First-principles data

[SevenNet-0 (machine-learned potential)] SnSiC (No. 164), uniaxial [1-100] strain of +3%, laterally clamped: strain energy Es = 4.170 meV/atom, σ (uniaxial, tension positive) = 2.242 GPa
[SevenNet-0 (machine-learned potential)] Hg2Cd3SeTe4 (No. 160), biaxial ε∥ = -0.8%, (10-10) plane: strain energy Es = 0.647 meV/atom, average in-plane normal stress (+ tensile, − compressive) = -0.365 GPa